DFT results

Sn_Ga + H near the interface of amorphous HfO2 on amorphous InGa3Zn2O8, a-InGa3Zn2O8 side of interface 1, d = 2.6 Å by HSE06 (remark: one site in one model; includes a wider rearrangement of the stack; not checked against measurements) -> energy change on passivation, atoms exchanged with H2 molecules, Fermi level at midgap of amorphous InGa3Zn2O8 (negative if exothermic) -2.51 eV
gas-phase reaction Ir(thd)(chd) + H2 → IrH(chd) + Hthd, chd: 1,3-cyclohexadiene, thd: 2,2,6,6-tetramethyl-3,5-heptanedionato by r2SCAN-D4//PBE0-D3(BJ) (remark: not checked against measurements) -> molar enthalpy of reaction, Δ_rH_m, at 298 K 161.3 kJ mol⁻¹
cubic cobalt monoaluminide in Pm-3m, isolated [110] nanowire with a diameter of 0.85 nm, made, 20 atoms/cell, cell formula Al10Co10 by r2SCAN on rescaled PBEsol geometries -> DOS at E_F 0.243 states/(eV atom)
thermal atomic layer deposition of Al3Ta from TaF5, followed by Al(CH3)2Cl and then H2, on the Al-terminated Al3Ta(110) surface, doses: 10 Pa for 2 s then 100 Pa for 10 s then 100 Pa for 10 s, with 5 s purges by a mean-field microkinetic model on RPBE//rev-vdW-DF2 (worse than guessing on published processes) (remark: this model missed its lab check; saturation is unsure, as dense layers rebuild the surface; no growth of Al3Ta, with solid TaC favoured; that may be false, as this functional puts deposition too far uphill; not yet steady) -> net Al deposition per ALD cycle at 100 °C -0.0087 atoms/nm², net Ta deposition per ALD cycle at 100 °C 0.073 atoms/nm²
gas-phase dissociation InMeF⁺ → InMe⁺ + F by ωB97M-V//ωB97X-D3(BJ) (remark: not checked against measurements) -> dissociation energy at 0 K 3.89 eV
monoclinic NbCuTe2 in P21/m, r2SCAN-relaxed structure, b < a < c by r2SCAN + spin-orbit coupling + Boltzmann transport with a constant relaxation time (remark: the same calculation in r2SCAN missed its lab check on Hall coefficients for a constant mean free path; so anisotropic that a polycrystal's value can lie far from the mean) -> direction-averaged ordinary low-field Hall coefficient R_H at 295 K (negative for electrons) -3.41 ×10⁻¹⁰ m³/C
gaseous Hf(GeH3)Cl3⁺, doublet, cation of: trichloro(germyl)hafnium by ωB97X-D3(BJ) -> Hf partial atomic charge (Hirshfeld) 0.76 e, Hirshfeld charge on the germyl ligand 0.47 e, per-atom Cl Hirshfeld charge -0.08 e, Hf Hirshfeld spin population 0.39, Hirshfeld spin population on the germyl ligand 0.60, Hirshfeld N_α − N_β for each Cl atom 0.01
freestanding (111)-oriented film of cubic HfO2 (P-43m, 3 cation layers thick), unpassivated, symmetry enforced by r2SCAN+rVV10 (remark: not checked against measurements; keeps its phase only while its symmetry is held) -> ⟨q_Bader⟩ of cations in cation layer 1 (numbered from the higher-E_vac side) 2.67 e, ⟨q_Bader⟩ of cations in cation layer 2 (numbered from the higher-E_vac side) 2.69 e, ⟨q_Bader⟩ of cations in cation layer 3 (numbered from the higher-E_vac side) 2.68 e
isolated neutral Mg–P atom pair, lowest state found, E(AB) − E(A) − E(B) by scalar-relativistic r2SCAN (remark: not checked against measurements) -> interaction energy at a separation of 1.5 Å 8.629 eV, interaction energy at a separation of 1.6 Å 5.653 eV, interaction energy at a separation of 1.8 Å 1.798 eV, interaction energy at a separation of 2 Å 0.031 eV, interaction energy at a separation of 2.2 Å -0.585 eV
the reaction HI* → H* + I* on Al-terminated θ-CuAl2(001) precovered with 13.7 O per nm², 1.46 nm² cell by optB88-vdW//rev-vdW-DF2 (remark: the same calculation in rev-vdW-DF2 missed its lab check on clean surfaces' barriers; the layer has a lower arrangement that the search missed; the barrier may be far too high, as the path may not begin at the reactant's lowest pose; the saddle has no imaginary mode on a rigid slab; the surface itself rearranges; counts from the reactant's rearranged layer; the top may be too high, as its layer is in a higher form than the reactant's; may include a further rebuilding of the surface; the saddle is mainly another motion than the bond's breaking; it binds differently on the clean surface) -> transition-state energy relative to that on the clean surface, both referenced to the gas phase 1.51 eV
2H-WS2 (space group P63/mmc) with Br replacing 1.56% of the S atoms (5.7×10²⁰ cm⁻³), layered bulk crystal, periodic neutral dopants, pristine r2SCAN+rVV10 cell, no SOC by TASK on r2SCAN+rVV10 geometries (remark: not checked against measurements; its carriers are neither clearly free nor bound; the conduction band edge is ill-defined) -> shift on doping of the fourth-lowest level into which the conduction band edge splits (majority spin) 0.035 eV, spectral weight of the fourth-lowest level into which the conduction band edge splits (majority spin) 11 %, shift on doping of the fifth-lowest level into which the conduction band edge splits (majority spin) 0.132 eV, spectral weight of the fifth-lowest level into which the conduction band edge splits (majority spin) 11 %
Zr on the Al site at the 180° domain boundary on the (10-10) plane in wurtzite AlN, inversion domain boundary of zigzag IDB* type, charge state +1, wall area per defect 185 Å², wall advancing as a flat plane by LDA on r2SCAN+rVV10 geometries (remark: not checked against measurements; uncorrected for its images' field, which can attract the wall) -> E_a for the wall step through the defect, easier direction 5.250 eV, energy barrier for the domain wall to step through the defect in the harder direction 5.284 eV, overall energy barrier for the domain wall to pass the defect, easier direction 5.847 eV, ΔE_barrier for the DW to pass the defect, overall, harder direction 5.848 eV
isolated neutral Mg–Ni atom pair, lowest state found, E(AB) − E(A) − E(B) by scalar-relativistic ωB97M-V (remark: not checked against measurements) -> interaction energy at a separation of 1 Å 52.10 eV, interaction energy at a separation of 1.1 Å 32.23 eV, interaction energy at a separation of 1.2 Å 20.38 eV, interaction energy at a separation of 1.3 Å 13.14 eV, interaction energy at a separation of 1.4 Å 8.587 eV, interaction energy at a separation of 1.5 Å 5.635 eV
CF3I bound to hydroxylated α-Al2O3(0001), areal density of bridging OH 15.3/nm², molecular adsorbate, areal density 0.73 nm⁻² by r2SCAN+rVV10 -> net Bader charge of the adsorbate -0.04 e, change in vacuum level on adsorption 0.58 eV
gas-phase electron-impact dissociative ionization Zn(NiPr2) + e⁻ → NiPr2⁺ (rearranged) + Zn + 2e⁻ by ωB97M-V//ωB97X-D3(BJ) (remark: not checked against measurements) -> E_th (thermochemical, 0 K) 5.54 eV
the gas-phase reaction AsCl3 + H2O → AsCl2(OH) + HCl by transition-state theory on ωB97M-V//PBE0-D3(BJ) (remark: not checked against measurements; the barrier from the reactants' complex may be much higher) -> log10(k′/s⁻¹), with k′ the pseudo-first-order rate constant at 100 Pa co-reactant and 200 °C -4.5, log10(k′/s⁻¹), with k′ the pseudo-first-order rate constant at 100 Pa co-reactant and 300 °C -3.3, log10(k′/s⁻¹), with k′ the pseudo-first-order rate constant at 100 Pa co-reactant and 400 °C -2.4
H-terminated Si(110) (one H per top-layer Si atom), (dimethylamino)trimethylsilane adsorbed, cell footprint 1.25 nm² by ωB97M-V//r2SCAN+rVV10 (remark: not checked against measurements) -> energy of molecular adsorption, with negative values meaning bound -0.53 eV
surface reaction RuO2_ads → RuO_ads + O_ads on Ru(0001) with 3.9 × 10¹⁴ cm⁻² of preadsorbed O, 1.02 nm² of surface per periodic cell by optB88-vdW//rev-vdW-DF2 (remark: the same calculation in rev-vdW-DF2 missed its lab check on clean surfaces' barriers; the layer rearranges into a higher form than its reference, and a lower one may exist; the clean surface was searched harder than the layer) -> transition-state energy relative to that on the clean surface, both referenced to the gas phase 0.98 eV
Cl-doped amorphous In-Zn-O (one Cl_O, In:Zn = 1:3), charge +1, as a chloride ion, with Cl bonded to In at 2.49 Å, In at 2.59 Å, Zn at 2.63 Å by r2SCAN (remark: a learned potential made the glass) -> ω_max of the defect (harmonic, host fixed) 283 cm^-1, net atomic charge of that Cl from Bader analysis -0.63 e
YNi4B in P6/mmm by HSE06 (remark: not checked against measurements; this method has a lower state, which isn't used) -> ρλ along the a axis at constant λ 28.8 ×10⁻¹⁶ Ω m², resistivity–mean free path product for transport along c, constant-λ approximation 9.65 ×10⁻¹⁶ Ω m², direction-averaged ρ₀λ product (constant mean free path approximation) 17.3 ×10⁻¹⁶ Ω m²
Al(CH3)3 adsorbate on the NiAl(110) slab with mixed Al–Ni termination and a pre-existing Cl adlayer of 7.5 atoms/nm², 0.94 nm² of surface per periodic cell by optB88-vdW//rev-vdW-DF2 (remark: the same calculation in rev-vdW-DF2 missed its lab check on clean surfaces) -> E_ads (negative if bound) -0.71 eV
Si–O bond scission in Si(CH3)(OH)2-OSiH3, a molecular model of low-k organosilicate glass, via acidic hydrolysis with H3O⁺ in water, 3 extra explicit H2O, [etchant] = 1 M, associative pathway by LC-ωPBE-D3(BJ)/SMD//B3LYP-D4 (remark: this method missed its lab check; the change with temperature is unreliable; probably too high, as the hydronium must stay beside the bond) -> log10(k_Eyring/s⁻¹) per bond at 80 °C with 1 mol/L etchant -1.9, log10(k_Eyring/s⁻¹) per bond at 160 °C with 1 mol/L etchant -0.9
an isolated pair of neutral Na and Ge atoms, lowest electronic state found, spin-unrestricted by scalar-relativistic r2SCAN -> expectation value of the total spin-squared operator S² at r = 0.15 Å 0.75, expectation value of the total spin-squared operator S² at r = 0.2 Å 0.75, expectation value of the total spin-squared operator S² at r = 0.25 Å 0.76, expectation value of the total spin-squared operator S² at r = 0.3 Å 0.76, expectation value of the total spin-squared operator S² at r = 0.35 Å 0.75, expectation value of the total spin-squared operator S² at r = 0.4 Å 0.75
the gas-phase dissociation OsOF3 → OsF3 + O by B2GP-PLYP-D3(BJ)//ωB97X-D3(BJ) (remark: not checked against measurements) -> 0 K bond dissociation energy 5.59 eV
free-standing (111) slab of polar orthorhombic (Pca21) Hf0.5Zr0.5O2 with 2 cation layers, P along c, Hf and Zr ordered on alternate planes, 1×2 in-plane supercell, transfer of 1 O²⁻ per 91 Å² from the negative side to the positive side by one-shot HSE06 on r2SCAN+rVV10 orbitals and geometries (remark: not checked against measurements; it may have no barrier to the lower form; only metastable; the k-mesh can miss a band edge) -> electron affinity χ of the positively poled surface, referenced to the bulk conduction band minimum 2.34 eV, bulk-referenced electron affinity (negative polarization face) 1.92 eV
free-standing (10-10) film of 4 cation layers cut from hexagonal (P-3m1) La2O3, hkl relative to a 3.9 Å × 3.9 Å × 6.1 Å cell, unpassivated by r2SCAN+rVV10 (remark: not checked against measurements; it may have no barrier to the lower form; only metastable; the k-mesh can miss a band edge) -> electron affinity (E_vac − bulk E_C), higher-E_vac face 1.33 eV, electron affinity χ of the lower-E_vac face, referenced to the bulk conduction band minimum 1.30 eV
α-cristobalite SiO2 (101) with silanol number α_OH = 4.9 nm⁻² (single silanols), Si atom (in C5H13OSi; bonded to O and 2 C, and to O of the surface) of the adsorbed product of the step O-SiMe2(NMe2)* + iPrOH → O-SiMe2(OiPr)* + HNMe2 (earlier: SiMe2(NMe2)2 binds at O-H and loses NMe2 as HNMe2), coverage 0.61 × 10¹⁴ cm⁻² by r2SCAN ΔSCF on r2SCAN+rVV10 geometries (remark: its lab check passed, but had no case like this; the product may have lower forms) -> Si 2p3/2 XPS peak position on a binding-energy scale zeroed at the adsorbate-free surface's vacuum level and calibrated with one measured line 107.56 eV, Si 2p3/2 binding energy shift relative to the substrate peak -1.08 eV, Si 2p3/2 core-level shift excluding final-state screening, relative to the same line of the substrate -0.91 eV, relaxation contribution to the Si 2p3/2 chemical shift with respect to the substrate peak -0.17 eV
the gas-phase abstraction SiH4 + Cl → SiH3 + HCl by r2SCAN-D4//ωB97X-D3(BJ) -> H(products) − H(reactants) at 298 K -61.0 kJ mol⁻¹
a free-standing (111) film of 5 cation layers cut from polar orthorhombic (Pca21) ZrO2, polar axis c, with 1 × (Cl⁻ added on the positive face and H⁺ added on the negative face) per 46 Å² cell by r2SCAN on r2SCAN+rVV10 geometries (remark: not checked against measurements) -> surface energy γ (mean of both faces, relative to the crystal and free HCl at 0 K) 0.90 J/m2, formation energy relative to monoclinic P21/c bulk and gas-phase HCl at 0 K 307.8 meV per cation, E(parent bulk) − E(monoclinic P21/c bulk) 50.0 meV per cation, HCl uptake energy of the bare film, normalised to the number of charge pairs placed on its faces (negative if favourable) -2.546 eV
amorphous oxide with a metal composition of In:Ga:Zn = 5:1:3, In atom (neighbours O at 2.09, 2.10, 2.13 and 2.25 Å; H at 1.87 Å; nearest metal Ga at 2.99 Å; 1.87 Å from the defect) at an O vacancy holding two H (charge +2; as one H on metal and a hydroxyl; the missing O was bonded to 3 In and 1 Zn; nearest metals In at 2.1 Å, In at 2.1 Å, In at 2.6 Å, Zn at 2.7 Å and In at 3.6 Å) by r2SCAN (remark: not checked against measurements; a learned potential made the glass; includes a lasting rearrangement of the glass; without the cell's charged background, about 0.2 eV higher per unit of positive charge; with the core hole its sign may differ) -> In 1s binding energy shift without final-state effects, relative to the In average in the defect-free film 0.46 eV, initial-state indium 1s core-electron binding energy minus that of the same atom without the defect 0.35 eV
lone molybdenum (Mo) atom on free-standing pristine monolayer 1H-WSe2, lattice stretched 4% in both in-plane directions by rev-vdW-DF2 on r2SCAN+rVV10 geometries (remark: the same calculation in r2SCAN+rVV10 missed its lab check) -> depth of the deepest binding site below the free-atom energy (positive if bound) 3.87 eV
tellurium-alloyed rutile TiO2 containing 1 Te in place of Ti per 8 formula units, stress-free, space group Cm, the ideal rutile cell's axes a ≤ b by r2SCAN+rVV10 (remark: this method missed its lab check; functionals disagree on whether it's polar; the cell is polar, so this may be a frozen ferroelectric's response; undoped rutile TiO2 comes out much too soft) -> soft-mode wavenumber along a 43 cm^-1, frequency of the soft mode polarized along b 43 cm^-1, soft-mode frequency along the c axis 50 cm^-1, soft-mode fraction of the ionic dielectric constant along a 0.12, relative contribution of the soft mode to the lattice dielectric constant along b 0.12, proportion of the ionic dielectric response along c arising from the soft phonon 0.69